First-principles data

| formula | symmetry | system | method | result |
|---|---|---|---|---|
| Co1 Lu1 Mn1 Si2 | I-4m2, No. 119 | Ti incorporated on the Lu sublattice (Ti_Lu), site fraction 1/5 | PBE | lattice constant a 3.807 Å; unit cell dimension c 9.980 Å; average nearest-neighbor distance at the 16-coordinate dopant site 3.024 Å; per-atom volume change ΔV/V0 -1.973 % |
| 24R-silicon carbide | R3m, No. 160 | In incorporated on the Si sublattice (In_Si) (site 6 of 8), 4.17% In substitution | LDA | lattice constant a 3.084 Å; unit cell dimension c 60.69 Å; average nearest-neighbor distance at the 4-coordinate dopant site 2.126 Å; per-atom volume change ΔV/V0 1.965 % |
| Ag1 Cd1 Li2 | - | (100) film, film thickness ~11 Å, {110}-oriented with respect to the parent cubic axes | PBEsol | lattice constant a 4.575 Å; b-axis lattice constant 6.451 Å; avg. NN distance rNN 2.738 Å; geometric thickness (center to center of the outermost atoms) 9.203 Å |
| Al1 As1 Ga1 N1 | R3m, No. 160 | S incorporated on the As sublattice (S_As), site fraction 1/7 | PBE | lattice constant a 3.632 Å; unit cell dimension c 17.91 Å; average nearest-neighbor distance at the 4-coordinate dopant site 2.375 Å; per-atom volume change ΔV/V0 -0.525 % |